native oxide of tungsten, modeled as amorphous WO₃ with 4.1 OH per nm², reaction C4H9S* + H2 → BuSH + H* at a full inhibitor layer of butanethiol (bound by BuSH + OH* → C4H9S* + H2O; 4.1 per nm²), 1.46 nm² cell by r²SCAN+rVV10 (remark: one patch of a glass that a learned potential made) -> H–S separation at the saddle point for the bond that forms 1.68 Å, H–W separation at the saddle point for the bond that forms 1.84 Å, H-H distance at the transition state, for a bond that the reaction breaks 0.93 Å, dTS(S–W) of the bond cleaved in the reaction 2.70 Å, lower bound for the imaginary normal-mode frequency of the first-order saddle point 237 1/cm, ΔE_ZPE of the transition state with respect to the isolated reactants 0.12 eV
amorphous Al₂O₃ with 7.2×10¹⁴ OH/cm², reaction C8H17S* → C8H16 + SH* at a full inhibitor layer of 1-octanethiol (bound by OctSH + OH* → C8H17S* + H2O; 4.5 per nm²), 1.11 nm² cell by r²SCAN+rVV10 (remark: one patch of a glass that a learned potential made; the slab has a lower form) -> H–S separation at the saddle point for the bond that forms 2.21 Å, dTS(S–C) of the bond cleaved in the reaction 2.80 Å, dTS(C–H) of the bond cleaved in the reaction 1.24 Å, lower bound for the imaginary normal-mode frequency of the first-order saddle point 881 1/cm
amorphous HfO₂ with 6.7×10¹⁴ OH/cm², reaction C4H9S* + H2 → BuSH + H* at a full inhibitor layer of butanethiol (bound by BuSH + OH* → C4H9S* + H2O; 3.3 per nm²), 1.19 nm² cell by r²SCAN+rVV10 (remark: one patch of a glass that a learned potential made) -> H–S separation at the saddle point for the bond that forms 1.37 Å, H–Hf separation at the saddle point for the bond that forms 1.96 Å, H-H distance at the transition state, for a bond that the reaction breaks 1.68 Å, S-Hf interatomic distance at the TS geometry (shorter of two bonds broken in the reaction) 2.80 Å, sulfur–hafnium distance in the transition state for the longer of the two such bonds broken in the reaction 3.10 Å, lower bound for the imaginary normal-mode frequency of the first-order saddle point 492 1/cm
molybdenum (110) surface with half a monolayer of oxygen adsorbed in three-fold hollows in a (2×1) pattern, reaction H2S → SH* + H* (dissociative adsorption), 1.12 nm² cell by r²SCAN+rVV10 -> d(H–S) at the TS (bond cleaved) 1.50 Å, νi(TS), lower bound 721 1/cm
Ru (0001), bare, reaction C6H13S* + H2 → HexSH + H* at a full inhibitor layer of hexanethiol (bound by HexSH → C6H13S* + ½ H2; 5.7 per nm²), 1.57 nm² cell by r²SCAN+rVV10 -> H–S separation at the saddle point for the bond that forms 1.48 Å, H-H distance at the transition state, for a bond that the reaction breaks 1.18 Å, smallest of the 3 scissile sulfur–ruthenium bond distances at the transition state 2.32 Å, longest sulfur–ruthenium distance in the transition state among the 3 such bonds broken in the reaction 3.06 Å, lower bound for the imaginary normal-mode frequency of the first-order saddle point 937 1/cm, ΔE_ZPE of the transition state with respect to the isolated reactants 0.07 eV